Calculated properties

Si2N2O (space group Cmc21), Co on Si's site, charge -2, spin 3/2, about C1 symmetry | DFT-HSE06 | net unpaired spin on all cobalt atoms combined 2.67 electrons | net unpaired spin on all nitrogen atoms combined 0.19 electrons | net unpaired spin on all oxygen atoms combined 0.09 electrons | net unpaired spin on all silicon atoms combined 0.06 electrons
monoclinic ZrO2 (space group P21/c), Co on Zr's site, charge 0, spin 5/2, about C1 symmetry | PBEsol on HSE06 geometries | net unpaired spin on all cobalt atoms combined 3.04 electrons | net unpaired spin on all oxygen atoms combined 1.93 electrons | net unpaired spin on all zirconium atoms combined 0.04 electrons